Simulation summary

Calculations on ordered Mg₀.₇₅Cd₀.₁₂₅Zn₀.₁₂₅O (P4/mmm) with r2SCAN with spin–orbit coupling yield a undoped carriers of each sign (900 K) of 1.5e+14 per cm³.